compound  symmetry  system  functional  result
dititanium oxide  P4₂/mnm  at the lattice parameters of Zr₂O  rMS-RPBEl  D(E) averaged from about 0.2 eV below to about 0.2 eV above EF 0.915 states/eV per atom
CaSO  Imm2  -  RPA@r2SCAN  heat of formation -1.95 eV/atom
Ti₂Ru₂CoCuAl₂  I-4  -  DFT-PBEsol  D(E) averaged from about 0.4 eV below to about 0.4 eV above EF 0.462 states/eV per atom; relative energy taking the P-4m2 atomic ordering with 100% unlike-species pairs as zero -17.29 meV/atom
Y₆ScAlN₈  P2/m  -  r2SCAN-L  strong-absorption edge at α = 10 × 10⁴ cm⁻¹ 1.469 eV; optical reflectivity at a wavelength of 589 nm 28.13 %; refractive index at 589 nm 2.972; optical constant k at λ = 589 nm 0.874; refractive index at 193 nm 2.508; optical constant k at λ = 193 nm 1.416
Ba2Sr2Se3Te  Pmmm  -1% biaxial strain in the (001) plane  SevenNet-0 (machine-learned potential)  strain energy per atom 1.587 meV/atom; mean in-plane stress σ∥ (positive = tensile) -0.707 GPa
Pb₅SnS₅Se  Pm  uniaxial [100] strain of -1%  MS-PBEl  calculated bandgap energy 0.22 eV
SrAu₂In₂  P4/nmm  -  r2SCAN+SOC  D(E) averaged from about 0.2 eV below to about 0.2 eV above EF 0.428 states/eV per atom
SrCu₂O₃  Pmmn  -  DFT-PBEsol  lattice parameter a 3.922 Å; b 11.44 Å; lattice parameter c 3.500 Å; volumetric mass density 5.559 g/cc; mean nearest-neighbour (NN) spacing 2.007 Å; distance from oxygen to the closest atom in its first coordination shell 1.885 Å